First-principles data

| Crystal | Space group | System | Method | Remark | Result |
|---|---|---|---|---|---|
| Si vacancy with added 4 H near the interface of HfSiO4 on Si(001) | - | at a depth of 3.1 Å in Si, measured from interface 1 between its upper (001) face and HfSiO4 | r²SCAN | one site in one model; includes a wider rearrangement of the stack; the defect moves or rebonds away from this site; not checked against measurements | binding energy (positive if bound) relative to 4 separate atoms of interstitial H 7.9 Å into the Si (Fermi level at the VBM of Si) 5.74 eV; binding energy (positive if bound) relative to 4 separate atoms of interstitial H 7.9 Å into the Si (Fermi level at mid-gap of Si) 7.26 eV; binding energy (positive if bound) relative to 4 separate atoms of interstitial H 7.9 Å into the Si (Fermi level at the CBM of Si) 7.15 eV |
| bare Ni(111) | - | ordered monolayer of the alcohol C10H5F17O (R-OH → RO* + ½ H2, R = 1H,1H,2H,2H-perfluorodecyl), 3.21 molecules per nm², 1 per cell | r2SCAN+rVV10 on rev-vdW-DF2 geometries | this kind of calculation missed its lab check; such changes were mostly too negative | change in work function on coating -0.19 eV |
| *CH3C(O)2CHC(O)O + *O → *CH3C(O)2CC(O)O + *OH on Rh(100) | - | - | optB88-vdW//rev-vdW-DF2 | not checked against measurements | reaction energy (each species adsorbed separately) 0.12 eV |
| one C atom on defective freestanding ML 1H-MoS2 (single S vacancy in the top plane) | - | where it settles when brought in from above | r2SCAN+rVV10 | - | computed gap between the filled and empty levels at Γ (in a periodic sheet of 80 atoms) 1.17 eV |
| ordered In0.25Al0.75As | #215 | Cr substituting for In, chemically ordered alloy | HSE06 | less sure for a partly filled d or f shell; a charge may not be stable; this method missed its lab check | transition level above valence band (-1/-2) 1.95 eV; transition level below conduction band (-1/-2) 0.20 eV |
| gallium zinc oxide (amorphous, 2 Ga per 1 Zn) | - | O atom (bonded to 2 Ga and 1 Zn; 3.52 Å from the defect) at interstitial H (charge -1; as a hydroxyl; nearest metals Zn at 2.3 Å, Ga at 2.5 Å, Ga at 3.1 Å, Zn at 3.4 Å and Ga at 3.4 Å) | LAK on r2SCAN geometries | such values missed their lab check; a learned potential made the glass; metals trap two of the electrons | quadrupole coupling C_Q of ¹⁷O 5.07 MHz |
| HfZrO4 | Pc | Sc on Hf's site next to a vacancy of O, polar orthorhombic phase, Hf and Zr in alternate (001) planes, charge +2, spin 1/2, on the O site with 2 Hf and 1 Zr at a mean 2.11 Å, about C1 symmetry, nucleus: Sc with 6 O at 2.05 to 2.24 Å, part of the defect, 2.24 Å from the atom with the most spin | HSE06 | transition-metal guests' couplings missed their lab check | principal ⁴⁵Sc hyperfine value (smallest in size) -7.33 MHz; principal ⁴⁵Sc hyperfine value (middle in size) -9.88 MHz; principal ⁴⁵Sc hyperfine value (largest in size) -10.5 MHz; core-polarization part of the isotropic ⁴⁵Sc hyperfine coupling 1.13 MHz |
| 4H-SiC | #186 | C-on-Si antisite defect next to S substituting for C, 4H polytype, charge 0, on the C site with 4 Si at 1.88 to 1.90 Å and the Si site with 4 C at 1.88 to 1.89 Å, atom: C with 3 C at 1.62 Å, part of the defect | r2SCAN ΔSCF | such values missed their lab check | core-level C 1s binding-energy shift (relative to the mean over C's sites in the perfect crystal) 1.20 eV; initial-state part of the C 1s shift (relative to the mean over C's sites in the perfect crystal) 1.73 eV; final-state (screening) part of the C 1s shift (relative to the mean over C's sites in the perfect crystal) -0.53 eV |
| reaction AlH3(N(CH3)3)* → AlH3* + N(CH3)3* on Ir(111) precovered with 2.5 Me-amd per nm² | - | 1.61 nm² cell, Me-amd: N,N'-dimethylacetamidinate | rev-vdW-DF2 | this method missed its lab check on clean surfaces' barriers; the barrier may be too high, as the path starts above the reactants' lowest state; the clean surface's cell may differ in width; the clean surface's value is doubtful | energy of the transition state less that on the clean surface, both relative to the gas 0.72 eV |
| gaseous B2Cl4 | - | name: diboron tetrachloride | binary-encounter-Bethe (BEB) theory on G0W0 levels//ωB97X-D3(BJ) | not checked against measurements | electron energy at the peak of the ionization cross section 70 eV |
| non-crystalline In–Ga–Zn oxide with [In]:[Ga]:[Zn] = 2:3:1 | - | O atom (bonded to 2 In and 2 Ga; 2.65 Å from the defect) at an O vacancy holding one H (charge +1; as H on metal; the missing O was bonded to 2 In and 2 Ga; nearest metals Ga at 1.9 Å, Ga at 2.4 Å, In at 2.4 Å, In at 2.8 Å and In at 3.4 Å) | r²SCAN | such values missed their lab check; a learned potential made the glass | quadrupole coupling C_Q of ¹⁷O -3.08 MHz; field-gradient asymmetry η 0.63 |
| intermediate in the aqueous cleavage of the Si-O bond of Si(OSiH3)3-OH (a cluster model of SiO2) by OH⁻ with N(CH3)4⁺ | - | 3 further explicit waters, etchant at 1 mol/L, its parts already together, associative path; at this point: adduct | B3LYP-D4/C-PCM | - | Si-O distance (bond to the leaving group) 1.696 Å |